Computed values

compound & symmetry & method & elastic constant C44 [GPa] & elastic constant C55 [GPa] & elastic constant C66 [GPa] \\
\hline
orthorhombic VCoNi2 & Amm2 & DFT-r2SCAN & 120 & 82.3 & 87.1 \\